DFT results

reaction Al(C2H5)3(g) + 1/2 [NiCl2]2(g) → Ni(s) + Al(C2H5)Cl2(g) + C2H4(g) + C2H6(g) | optB88-vdW//rev-vdW-DF2 (remark: this method missed its lab check, putting depositions too far uphill) | ΔE<sub>rxn</sub> (electronic): -2.92 eV | ΔG<sub>rxn</sub> (200 °C, each gas at 1 bar): -3.75 eV | ΔG<sub>rxn</sub> (300 °C, each gas at 1 bar): -3.91 eV | ΔG<sub>rxn</sub> (400 °C, each gas at 1 bar): -4.07 eV
cubic indium(III) phosphide (F-43m), nearest-neighbor Be<sub>In</sub>–Sn<sub>In</sub> pair, charge 0, atom: Be with 4 P at 2.23 to 2.30 Å, part of the defect | r2SCAN meta-GGA | Be Bader charge q (ground state): 1.57 e
SiC (F-43m), Al on Si's site at the Si core of the 90° Shockley partial, Burgers vector 1/6⟨112⟩, line along ⟨110⟩, glide plane (111), core structure: glide set, with the double-period reconstruction, one defect per 12.3 Å of line | r2SCAN meta-GGA | distance between Al and its closest neighboring atom at the core, charge +1: 1.90 Å | Loewdin partial charge of the aluminum atom at the dislocation core, for overall defect charge +1: 0.84 e | lowest-energy site to core center distance (q = +1): 0.8 Å | percentage excess in Voronoi volume, in the pristine core, at its preferred site in charge state +1: 11.7 %
a-SiO<sub>2</sub> with 4.1 F atoms/nm², etch step (*O)SiF3 + HF(g) + H2O(g) → *OH + H2O(g) + SiF4(g) (HF breaking the last Si-O back bond, with H2O as the proton's relay; once the site has reacted with 2 HF), at the Si that starts bonded to F at 1.56, F at 1.57, F at 1.57 and O at 1.60 Å, whose 1.60 Å bond breaks, 1.45 nm² cell | rev-vdW-DF2//r²SCAN+rVV10 (remark: not checked against measurements; one patch of a glass that a learned potential made; one site of one small amorphous model; the surface is metastable, as it has a lower form) | combined adsorption energy E<sub>ads</sub> of both molecules in the pre-reaction complex (negative if favourable): -1.12 eV | overall reaction energy (isolated reactants to isolated products): -0.08 eV | E(adsorbed products) − E(separated reactants): -0.82 eV | total desorption energy of the two gaseous products: 0.75 eV
monoclinic HfO2 (P21/c), Mn on Hf's site, charge -2, 5 unpaired electrons, no free-carrier scattering, averaged over directions | r²SCAN + T-matrix and Boltzmann transport (remark: this method missed its lab check on dopants that give free carriers; the defect's scattering is probably a little low; leaves out scattering by the defect's spin or reorientation; the host's anharmonic force constants fit less well than usual) | defect concentration for a 10% reduction in lattice thermal conductivity at room temperature: 7.7e+19 cm^-3
the reaction Co(iPr-amd)* + O* → Co* + CH3CH(CH3)NC(CH3)(O)NCH(CH3)CH3* on Co(0001), iPr-amd: N,N'-diisopropylacetamidinate | rev-vdW-DF2 (remark: this method missed its lab check; the path's real top is probably higher; only an estimate, as no saddle converged) | activation energy E<sub>a</sub> (reference: reactants adsorbed separately): 2.01 eV
zinc-blende gallium(III) arsenide (F-43m), nearest-neighbor O<sub>As</sub>–Si<sub>As</sub> pair, charge -1, spin 1/2, about C1 symmetry, nucleus: Ga with 4 As at 2.45 to 2.46 Å, 4.05 Å from the atom with the most spin, the higher in isotropic coupling's size of 2 such | HSE06 hybrid DFT (remark: this charge is never the stable one) | spin-up minus spin-down electron count in the atom's Voronoi cell: 0.027 electrons | s contribution to the site's PAW-sphere spin magnetisation: 0.009 electrons | p-orbital spin population in the atom's PAW sphere: 0.011 electrons | d-orbital spin population in the atom's PAW sphere: 0.003 electrons
C interstitial near the SiO<sub>2</sub>/4H-SiC(1-100) interface, 1.1 Å into the amorphous SiO2 from interface 1, bonded to 1 C + 1 O at charge +2, bonded to 1 O + 2 Si at charge -2 | TASK (remark: one site in one model; includes a wider rearrangement of the stack; its rebonding leaves an atom further out short of a bond; the defect moves or rebonds away from this site; its depth differs with its charge; the same calculation in HSE06 missed its lab check) | Fermi level above the 4H-SiC VBM at which charge states +1 and 0 have equal formation energy: 2.31 eV
wurtzite gallium(III) nitride (P6<sub>3</sub>mc), nearest-neighbor B<sub>Ga</sub>–Mn<sub>Ga</sub> pair, charge 0, C1 symmetry, local vibrational mode: the 8th highest of 9, in a phonon gap | r2SCAN meta-GGA | fraction of the mode's kinetic energy on one N atom 1.62 Å from the defect B atom: 0.28 | fractional contribution of the defect's boron atom to the kinetic energy of the mode: 0.16 | fraction of the mode's kinetic energy on one N atom 1.68 Å from the defect B atom: 0.09 | squared amplitude of the normalized mass-weighted eigenvector on a nearby N atom (larger value of 2 such atoms): 0.09 | fraction of the mode's kinetic energy on one N atom 1.66 Å from the defect B atom: 0.06 | fraction of the mode's kinetic energy on a nearby N atom (smaller contribution of 2 such atoms): 0.06
the reactant complex of the gas-phase abstraction Rh(C2H4)2(acac) + Cl → Rh(CH3C(O)CHC(CH2)O)(C2H4)2 + HCl, doublet; acac: acetylacetonate | PW6B95-D3(BJ)//ωB97X-D3(BJ) (remark: not checked against measurements) | relative enthalpy ΔH at 298 K (isolated reactants taken as zero): -175.7 kJ mol⁻¹
baddeleyite (zirconium dioxide), nearest-neighbor Ga<sub>Zr</sub>–Nb<sub>Zr</sub> pair, charge -1, spin 1/2, about C1 symmetry, nucleus: Zr with 7 O at 2.06 to 2.27 Å, 3.43 Å from the atom with the most spin | HSE06 hybrid DFT (remark: hardly checked against measurements for such a metal; the isotropic part is numerically unsure by about 3 MHz; the isotropic part lacks core polarization) | ⁹¹Zr principal hyperfine coupling constant of smallest magnitude: -10.6 MHz | A(⁹¹Zr) principal value (middle in magnitude): -11.8 MHz | largest-magnitude principal value of the ⁹¹Zr hyperfine tensor: -12.8 MHz
antiferrodistortive STO, point defect Mo<sub>Ti</sub>, charge 0, spin 1, about C4h symmetry, nucleus: Mo with 6 O at 1.96 to 2.02 Å, part of the defect and with the most spin | HSE06 hybrid DFT (remark: transition-metal guests' couplings missed their lab check; some of the distortion may be the host's own; the orbital term is left out, and may be large) | ⁹⁵Mo Fermi-contact hyperfine constant: 78.5 MHz | molybdenum-95 axial hyperfine coupling b (A∥ = a + 2b): -14.4 MHz
MoSi2 (I4/mmm), free-standing 1.19 nm thick (101) film, 12 atomic layers, both faces Si-terminated and cut 0.99 Å above the next Mo layer, with 7.4 F atoms/nm² adsorbed in an ordered layer on the top face | r2SCAN meta-GGA | Fermi-level DOS normalized per conductor atom: 0.246 states/(eV atom)
AlHI* dissociating to AlH* + I* on Al/Cu-terminated η2-CuAl(001) (b < c < a) | optB88-vdW//rev-vdW-DF2 (remark: this method puts whole depositions too far uphill) | ΔE<sub>rxn</sub> (species adsorbed separately): -0.23 eV
Mo(NH<sub>3</sub>)P(ads) on β-Mo<sub>2</sub>N(001) (Mo/N-term.) | r²SCAN+rVV10//rev-vdW-DF2 (remark: the same calculation in rev-vdW-DF2 missed its lab check) | E<sub>form</sub> using solid Mo and NH<sub>3</sub>, PH<sub>3</sub> and H<sub>2</sub> gases as references: -2.12 eV
bare Mo(110), surface Mo atom (bonded to 10 Mo, and to N of the adsorbate; 0.1 Å above the adsorbate-free surface's top heavy atom; one of 3 alike) beside intact adsorbed NH, coverage 0.89 per nm² | PBEsol ΔSCF on r²SCAN+rVV10 geometries | BE(Mo 3d5/2) relative to the Fermi edge with single-line experimental calibration: 227.88 eV | Mo 3d5/2 BE shift from the substrate signal: -0.02 eV